Calculated properties

InGa₃S₄Te₂ (space group P1) / HSE06 / formation energy per atom: -0.6 eV atom⁻¹
Ta-Li compound Ta₃Li₂ (space group I4/mmm) / PET-OMat-S (machine-learned potential) (remark: without LO-TO splitting) / top zone-centre optical mode: 381 cm-1
scandium aluminum gallium nitride Sc₄AlGaN₂ (space group P6̄m2) / PBEsol / frequency of the lowest Γ-point optical mode (negative values denote imaginary frequencies): 83.19 cm-1 / e-ph resistivity at 300 K (I ∥ ab): 25.41 μΩ cm / total EPC strength λ: 0.620 / electron mean free path at 300 K: 4.045 nm
titanium hafnium nitride Ti₅HfN₆ (space group P3̄m1) / vdW-DF3-opt1 / cell volume per atom: 10 Å3/atom
Fe-Ga-Zn compound Fe₃GaZn₂ (space group P6/mmm) / r²SCAN (remark: not the ground state) / density of states within about 0.4 eV of the Fermi energy: 0.806 states/eV per atom / frequency of the highest optical mode at Γ in the computed cell: 320.0 cm-1 / maximum spin magnetic moment on a single atom: 2.555 μ_B
RbCdYBrCl5 (space group P1) / r²SCAN / average electron effective mass: 0.75 m0
RbCa2O6I (space group R-3) / PBEsol / ε_s: 9
CaNi2P2 (space group I4/mmm) / PBEsol / density of states within about 0.2 eV of the Fermi energy: 0.430 states/eV per atom
gallium aluminum sulfide GaAlS₃ (space group Cc) / SevenNet-0 (machine-learned potential) / formation energy per atom: -0.9 eV atom⁻¹
Zn₂SbTe (space group Amm2) / MACE-MPA-0 (machine-learned potential) (remark: without LO-TO splitting) / top zone-centre optical mode: 150 cm-1
tungsten silicide W₂Si (space group I4/mcm) / PBEsol / frequency of the lowest Γ-point optical mode (negative values denote imaginary frequencies): 111.1 cm-1
NaLuAs₂O₇ (space group C2) / WC / calculated VBM–CBM gap: 3.1 eV
InGa₃As₂Sb₂ (space group Amm2), at 6 GPa / r²SCAN / cell parameter a: 4.138 Å / unit-cell parameter b: 8.247 Å / unit-cell edge length c: 11.72 Å / density: 5.959 g/cm^3 / ⟨d_NN⟩: 2.482 Å / shortest Ga–neighbor distance in the first coordination shell: 2.419 Å
AlBPSb (space group P3m1), -1% biaxial strain in the (0001) plane / PBEsol+SOC / cell volume per atom: 19 Å3/atom
ZnSiN₂ (space group R3̄m), at 4 GPa / PBEsol (remark: without LO-TO splitting) / top zone-centre optical mode: 736 cm-1
In₃Al₂N₃Sb₂ (space group R3m) / r²SCAN / density of states within about 0.2 eV of the Fermi energy: 0.168 states/eV per atom
In-Co-Cu-Sn compound InCoCu₂Sn₈ (space group I4/mmm) / PBEsol (remark: without LO-TO splitting) / top zone-centre optical mode: 164 cm-1
PtSe₂Br₆ (space group P1̄) / rev-vdW-DF2 / frequency of the lowest Γ-point optical mode (negative values denote imaginary frequencies): 34.51 cm-1
ScSbCo₂O₆ (space group R3) / PBEsol (remark: not the ground state) / frequency of the lowest Γ-point optical mode (negative values denote imaginary frequencies): 135.6 cm-1
francium iron fluoride FrFeF₆ (space group R3̄m) / PBEsol (remark: doubtful: two programs disagree under PBEsol) / cell volume per atom: 18 Å3/atom
RbNaTeCl6 (space group P312), -3.6% uniaxial strain along [1-100] / DD-RSH-CAM / calculated VBM–CBM gap: 5.5 eV
Pb₂GeSSe₂ (space group Imm2) / r²SCAN / density: 7.018 g/cm^3 / ⟨d_NN⟩: 2.798 Å / cell parameter a: 4.149 Å / unit-cell parameter b: 5.930 Å / unit-cell edge length c: 13.02 Å / mean distance d_avg of the 6 nearest atoms from the Ge site: 2.901 Å
FeAlO4 (space group P21/c) / HSE06 (remark: not the ground state) / formation energy per atom: -1.7 eV atom⁻¹
titanium gallium nitride Ti₂GaN (space group R3m) / WC / density of states within about 0.2 eV of the Fermi energy: 0.470 states/eV per atom / mean Fermi speed: 3.301 10⁵ m/s